| formula | space group | system | method | remark | result |
|---|---|---|---|---|---|
| HfO2 | Pca21 | Mg on Hf's site next to Ti on Hf's site, charge -1, spin 1/2, about C1 symmetry, nucleus: O with 3 Hf at 2.05 to 2.15 Å, 2.76 Å from the atom with the most spin | r2SCAN on HSE06 geometries | this charge is never the stable one; the electron may be partly the host's own; in a test radical the isotropic part was over 25% off the all-electron value | isotropic hyperfine parameter a for ¹⁷O -5.81 MHz; ¹⁷O dipolar hyperfine coupling T (A∥ = a_iso + 2T) -4.66 MHz |
| monoclinic ZrO2 | P2_1/c | complex of Zr-site Sr and Zr-site Ge (SrZr–GeZr), charge -1, spin 1/2, about C1 symmetry, nucleus: O with 1 O at 2.12 Å and 3 Zr at 2.13 to 2.16 Å, with the most spin | PBEsol on HSE06 geometries | this charge is never the stable one | isotropic hyperfine parameter a for ¹⁷O -49.5 MHz; ¹⁷O dipolar hyperfine coupling T (A∥ = a_iso + 2T) -72.5 MHz; nuclear quadrupole coupling constant of ¹⁷O -6.15 MHz; net unpaired spin inside the atomic Voronoi polyhedron 0.458 electrons |
| α-Al2O3 | R-3c | complex of an O monovacancy and Al-site Y (VO–YAl), charge +1, spin 1/2, about C1 symmetry, nucleus: O with 4 Al at 1.85 to 1.99 Å, 1.95 Å from the atom with the most spin | hybrid DFT (HSE06) | - | isotropic hyperfine parameter a for ¹⁷O -38.1 MHz; ¹⁷O dipolar hyperfine coupling T (A∥ = a_iso + 2T) -6.18 MHz; nuclear quadrupole coupling constant of ¹⁷O 2.73 MHz; asymmetry of the EFG tensor 0.48; net unpaired spin inside the atomic Voronoi polyhedron 0.042 electrons; PAW-sphere s spin population of the atom 0.004 electrons |